Simulation summary

* hexagonal pentafluorophosphorane (P6<sub>3</sub>/mmc): r²SCAN+rVV10 magnetic moment per atom 0.00 μB per atom
* monoclinic MoCrO<sub>6</sub> (P2<sub>1</sub>/m): r²SCAN+U+rVV10 magnetic moment per atom 0.00 μB per atom